SnMo2S6 (P3m1, trigonal), vanadium at the Mo position (site 1 of 2), 1/8 substitution; DFT (LDA) (remark: doubtful: it includes the strain energy of another functional's geometry); substitution energy -0.14 eV